Simulation summary

compound  space group  method  formation energy [eV/atom]
Zr$_{3}$C$_{2}$N  I4/mmm  r2SCAN  -1.36